Crystal  Symmetry  System  Method  Remark  Result
Ni at the coincidence interface of Rh(111) with two sheets of graphene  -  one solute atom per 0.81 nm², matched at 13:16 surface cells, rotated by 13.9°, graphene strained by -1.6% and -1.6%  RPBE+D4  not checked against measurements; an idealized interface, with no sites tried inside the graphene; its dispersion energy is unsure; its electronic state is unsure  segregation energy from a substitutional site in bulk Rh (negative if bound) (most stable site) -0.06 eV
ordered Ga0.75Al0.25P  P-43m, No. 215  interstitial Si, an ordered alloy, with the pure elements as reservoirs  rev-vdW-DF2 with HSE06 band edges  a lower state may be missing; the guest may have taken a host atom's site; not checked against measurements  formation energy with Fermi level in mid gap 4.21 eV; most stable charge with Fermi level in mid gap 0.00 e
monoclinic HfO2  P21/c  S on O's site next to a vacancy of O, charge -1, spin 1/2, on the O site with 3 Hf at a mean 2.08 Å and the O site with 3 Hf at a mean 2.08 Å, about C1 symmetry, nucleus: Hf with 5 O at 2.12 to 2.37 Å and 1 S at 2.37 Å, with the most spin  DD-PBE0 on HSE06 geometries  this charge is never the stable one  net spin on the atom (in its Voronoi cell) 0.403 electrons
distorted, bare (100) slab of cubic TaN  -  surface N atom (bonded to 5 Ta, and to Ru of the adsorbate; 0.8 Å below the adsorbate-free surface's top heavy atom) beside intact adsorbed RuO4, coverage 0.65 per nm²  r²SCAN ΔSCF on r²SCAN+rVV10 geometries  its lab check passed, but had no case like this; the thin slab distorts; the surface is metastable, as it has a lower form; partly dissociated, with a bond stretched by over 18%; may be in another magnetic state; the slab is probably too thin, so it may be 0.4 eV off; a bond of the surface opens  core-level N 1s binding energy (from the Fermi level, calibrated to one measured line) 397.46 eV; core-level N 1s binding-energy shift (relative to the substrate's own line) -0.97 eV; initial-state part of the N 1s shift (relative to the substrate's own line) -1.04 eV; final-state (screening) part of the N 1s shift (relative to the substrate's own line) 0.07 eV
substitutional Mg on a Ti site at the C54 TiSi2(001)/Si-terminated 3C-SiC(111) coincidence interface  -  one solute atom per 0.59 nm², matched at 3:7 surface cells, rotated by 10.7°, SiC strained by 1.6% and 1%, with a the shortest axis and c the longest  DFT (PBEsol)  the same calculation in r2SCAN missed its lab check; an idealized interface, with no sites tried inside the SiC; includes a transfer of charge that parted faces wouldn't have  Rice-Wang change in the work of separation per solute atom (negative if embrittling) (solute on the SiC fracture surface) -1.13 eV
amorphous In-Zn oxide (In:Zn = 2:1)  -  O atom (neighbours In at 2.06 Å (which has 5 O), In at 2.08 Å (5 O), In at 2.09 Å (4 O); 2.54 Å from the defect) at an O vacancy with one H 3.3 Å away (charge -1; as H on metal; the missing O was bonded to 3 In and 1 Zn; the metals nearest to the vacant site are In at 1.8 Å, In at 1.9 Å, In at 2.0 Å, In at 3.4 Å and In at 3.5 Å)  r2SCAN meta-GGA  not checked against measurements; a learned potential made the glass; metals trap two of the electrons, and in HSE06 such forms are almost never as stable as charge +1; without the cell's charged background, about 0.2 eV higher per unit of positive charge; with the core hole its sign may differ  initial-state O 1s binding-energy shift (relative to its element's mean in the defect-free film) -0.79 eV; initial-state O 1s binding-energy shift (relative to the same atom without the defect) -0.79 eV
AlN in the flat-layer P6_3/mmc-type hexagonal structure (planarity imposed), with B on 4.17% and La on 4.17% of cation sites  -  stress-free, one quasi-random Al44B2La2N48 cell  r²SCAN+rVV10  -  effective coordination number of Al 4.4; mean bond length of Al 1.941 Å; effective coordination number of B 2.5; mean bond length of B 1.488 Å; effective coordination number of La 4.8; mean bond length of La 2.297 Å
gas-phase reaction between GaF3 and SiCl3 yielding GaF2 and SiCl3F by abstraction  -  -  transition-state theory with Eckart tunneling on PW6B95-D3(BJ)//ωB97X-D3(BJ)  overstated, as the saddle lies below the reactants  log10 of the rate constant in cm³ molecule⁻¹ s⁻¹ (100 °C, high-pressure limit) -10.8; log10 of the rate constant in cm³ molecule⁻¹ s⁻¹ (200 °C, high-pressure limit) -11.6; log10 of the rate constant in cm³ molecule⁻¹ s⁻¹ (300 °C, high-pressure limit) -12.1; log10 of the rate constant in cm³ molecule⁻¹ s⁻¹ (400 °C, high-pressure limit) -12.5
gaseous TiCpMe3  -  name: (cyclopentadienyl)trimethyltitanium  binary-encounter-Bethe (BEB) theory on G0W0 levels//ωB97X-D3(BJ)  not checked against measurements  total electron-impact ionization cross section at 70 eV 26.6 Å²; total electron-impact ionization cross section at 100 eV 25.7 Å²; total electron-impact ionization cross section at 200 eV 20.2 Å²; total electron-impact ionization cross section at 500 eV 11.7 Å²; total electron-impact ionization cross section at 1000 eV 7.09 Å²
CCHCHCHCHC* → CCHCHCHCC* + H* on Ir(100)  -  -  rev-vdW-DF2  this method missed its lab check  activation barrier from the adsorbed reactant 0.49 eV
ceria (CeO2)  Fm-3m, No. 225  interstitial P  DD-RSH-CAM  -  distance from the P atom to its nearest neighbour, O (charge +5) 1.51 Å; distance from the P atom to its nearest neighbour, O (charge +4) 1.51 Å; distance from the P atom to its nearest neighbour, O (charge -1) 1.60 Å
regular As-As bond near the Al2O3/As-terminated GaAs(001) interface  -  1.5 Å into the GaAs from interface 2, the lower As-terminated (001) face of GaAs against Al2O3, at a site bonded to 1 Al + 1 As + 2 Ga  HISS  one site in one model; shallow levels aren't counted; a lower state of another sort isn't counted; a charge may be bound only by the small cell  stable charge with the Fermi level at the VBM of GaAs 0.00 e; stable charge with the Fermi level at the CBM of GaAs -1 e